Simulation summary

Q: What does HSE06@PBE give for monoclinic indium gallium aluminum phosphide (InGaAl₂P₄) (Pm, No. 6) (ε = +1.5% along [010], all other strain components zero)?
A: The calculated smallest valence-to-conduction band gap at the same k-point is 2.180 eV.